Computed values

Ba1 Sn1 [Cmcm] | MS2 | average DOS within approximately ±0.2 eV of the Fermi level: 0.369 states/eV per atom | average electron speed at the Fermi level: 3.495 10⁵ m/s
As1 In2 Sb1 [P3m1], (11-20) surface, film thickness 4.5 Å | GGA-PBE | surface energy σ: 0.3 J/m^2
C3 Si2 Sn1 [Imm2], 2D slab, 2-layer slab | DFT-LDA (remark: doubtful) | work function φ: 5.1 eV
O2 Si1, (100) thin film, with a thickness of about 8 Å | GLLB-SC | calculated direct gap E_g,dir: 9.617 eV